amorphous InGaZnO4 of low density (4.75 g/cm³), Zn atom (bonded to 5 O at 1.90 to 2.37 Å), defect-free, quenched sample 2 / r2SCAN (remark: such values missed their lab check; a learned potential made the glass) / ⁶⁷Zn NMR quadrupolar coupling parameter C_Q: 15.9 MHz / ηQ: 0.42
amorphous Ga₂O₃ (a-Ga₂O₃), O atom (bonded to 3 Ga; 3.87 Å from the defect) at interstitial H (charge +1; as a hydroxyl; nearest metals Ga at 2.4 Å, Ga at 2.5 Å, Ga at 2.7 Å, Ga at 3.1 Å and Ga at 3.3 Å) / r2SCAN (remark: not checked against measurements; a learned potential made the glass; includes a lasting rearrangement of the glass; without the cell's charged background, about 0.2 eV higher per unit of positive charge; with the core hole its sign may differ) / initial-state O 1s binding energy relative to the average for oxygen in the defect-free film: 0.01 eV / initial-state O 1s core-level binding energy shift relative to the same atom in the defect-free structure: 0.04 eV